Computed values

binary-encounter-Bethe (BEB) theory on Hartree-Fock orbitals with an ωB97M-V threshold run on gaseous SiCl2(AsH3), name: (arsine)dichlorosilicon (remark: not checked against measurements) finished: total EI cross section (70 eV) = 14.6 Å², total EI cross section (100 eV) = 13.7 Å², total EI cross section (200 eV) = 10.2 Å², total EI cross section (500 eV) = 5.73 Å², total EI cross section (1000 eV) = 3.40 Å²
binary-encounter-Bethe (BEB) theory on Hartree-Fock orbitals with an ωB97M-V threshold run on gaseous Hf(OEt)4, name: tetraethoxohafnium (remark: not checked against measurements; Hartree-Fock's electronic state may differ from DFT's) finished: total EI cross section (70 eV) = 30.8 Å², total EI cross section (100 eV) = 30.7 Å², total EI cross section (200 eV) = 25.2 Å², total EI cross section (500 eV) = 15.1 Å², total EI cross section (1000 eV) = 9.27 Å²
binary-encounter-Bethe (BEB) theory on Hartree-Fock orbitals with an ωB97M-V threshold run on gaseous HfF3, name: hafnium trifluoride (remark: not checked against measurements; Hartree-Fock's electronic state may differ from DFT's) finished: total EI cross section (70 eV) = 6.04 Å², total EI cross section (100 eV) = 6.41 Å², total EI cross section (200 eV) = 5.82 Å², total EI cross section (500 eV) = 3.83 Å², total EI cross section (1000 eV) = 2.44 Å²
binary-encounter-Bethe (BEB) theory on Hartree-Fock orbitals with an ωB97M-V threshold run on gaseous TiCl2Br, name: bromodichlorotitanium (remark: not checked against measurements; its ionization threshold is unsure; Hartree-Fock's electronic state may differ from DFT's) finished: total EI cross section (70 eV) = 13.2 Å², total EI cross section (100 eV) = 12.6 Å², total EI cross section (200 eV) = 9.77 Å², total EI cross section (500 eV) = 5.64 Å², total EI cross section (1000 eV) = 3.40 Å²
binary-encounter-Bethe (BEB) theory on Hartree-Fock orbitals with an ωB97M-V threshold run on gaseous NHBr2, name: dibromoamine (remark: not checked against measurements) finished: total EI cross section (70 eV) = 9.88 Å², total EI cross section (100 eV) = 9.40 Å², total EI cross section (200 eV) = 7.22 Å², total EI cross section (500 eV) = 4.12 Å², total EI cross section (1000 eV) = 2.47 Å²
binary-encounter-Bethe (BEB) theory on Hartree-Fock orbitals with an ωB97M-V threshold run on gaseous GeH2Br, name: bromogermyl radical (remark: not checked against measurements) finished: total EI cross section (70 eV) = 8.36 Å², total EI cross section (100 eV) = 7.71 Å², total EI cross section (200 eV) = 5.65 Å², total EI cross section (500 eV) = 3.11 Å², total EI cross section (1000 eV) = 1.83 Å²
binary-encounter-Bethe (BEB) theory on Hartree-Fock orbitals with an ωB97M-V threshold run on gaseous TiCl3(StBu), name: (tert-butanethiolato)trichlorotitanium (remark: not checked against measurements; Hartree-Fock's electronic state may differ from DFT's) finished: total EI cross section (70 eV) = 25.1 Å², total EI cross section (100 eV) = 24.4 Å², total EI cross section (200 eV) = 19.2 Å², total EI cross section (500 eV) = 11.2 Å², total EI cross section (1000 eV) = 6.75 Å²
binary-encounter-Bethe (BEB) theory on Hartree-Fock orbitals with an ωB97M-V threshold run on gaseous ZnEt2(thf), name: diethyl(tetrahydrofuran)zinc (remark: not checked against measurements) finished: total EI cross section (70 eV) = 25.3 Å², total EI cross section (100 eV) = 24.9 Å², total EI cross section (200 eV) = 20.3 Å², total EI cross section (500 eV) = 12.3 Å², total EI cross section (1000 eV) = 7.60 Å²
binary-encounter-Bethe (BEB) theory on Hartree-Fock orbitals with an ωB97M-V threshold run on gaseous SiH2(OH2), name: aquadihydridosilicon (remark: not checked against measurements) finished: total EI cross section (70 eV) = 7.19 Å², total EI cross section (100 eV) = 6.71 Å², total EI cross section (200 eV) = 5.06 Å², total EI cross section (500 eV) = 2.88 Å², total EI cross section (1000 eV) = 1.73 Å²
binary-encounter-Bethe (BEB) theory on Hartree-Fock orbitals with an ωB97M-V threshold run on gaseous P(SiH3), name: (silyl)phosphorus (remark: not checked against measurements) finished: total EI cross section (70 eV) = 8.42 Å², total EI cross section (100 eV) = 7.70 Å², total EI cross section (200 eV) = 5.57 Å², total EI cross section (500 eV) = 3.04 Å², total EI cross section (1000 eV) = 1.79 Å²
binary-encounter-Bethe (BEB) theory on Hartree-Fock orbitals with an ωB97M-V threshold run on gaseous SnCl3(OPh), name: trichloro(phenoxo)tin (remark: not checked against measurements) finished: total EI cross section (70 eV) = 24.7 Å², total EI cross section (100 eV) = 24.1 Å², total EI cross section (200 eV) = 19.1 Å², total EI cross section (500 eV) = 11.2 Å², total EI cross section (1000 eV) = 6.76 Å²
binary-encounter-Bethe (BEB) theory on Hartree-Fock orbitals with an ωB97M-V threshold run on gaseous ZrMe4, name: tetramethylzirconium (remark: not checked against measurements; Hartree-Fock's electronic state may differ from DFT's) finished: total EI cross section (70 eV) = 17.7 Å², total EI cross section (100 eV) = 17.0 Å², total EI cross section (200 eV) = 13.2 Å², total EI cross section (500 eV) = 7.61 Å², total EI cross section (1000 eV) = 4.59 Å²